Computed values

- NbZrN$_2$ (niobium zirconium nitride) (space group P$\bar{6}$m2), (11$\bar{2}$0) surface plane, 7.6 Å film: PET-MAD-S 1.6 (machine-learned potential) surface energy 2.7 J/m²
- NaBiS$_2$ (sodium bismuth sulfide) (space group R$\bar{3}$m), (11$\bar{2}$0) surface plane, 8.0 Å film: PBE+D3 surface energy 0.7 J/m²